Calculated properties

1. beta-Si<sub>3</sub>N<sub>4</sub>, oxygen–silicon defect pair (O<sub>N</sub>–Si<sub>N</sub>), charge 0, on the N site with 3 Si at 1.73 to 1.74 Å, atom: N with 3 Si at 1.72 to 1.75 Å, 2.8 Å from the defect: r2SCAN Bader charge of N (ground state) -2.31 e, change in the Bader charge of N (from the perfect crystal) 0.00 e
2. a-InGaZnO (In:Ga:Zn = 1:1:2), Zn atom (bonded to 5 O; 3.58 Å from the defect) at an O vacancy (charge 0; the missing O was bonded to 2 In and 2 Zn; nearest metals Zn at 1.7 Å, In at 1.7 Å, In at 2.3 Å, Zn at 3.0 Å and Ga at 3.5 Å): HSE06 on r2SCAN geometries (remark: such values missed their lab check; a learned potential made the glass; the structure isn't a minimum in HSE06) quadrupole coupling C_Q of ⁶⁷Zn -29.3 MHz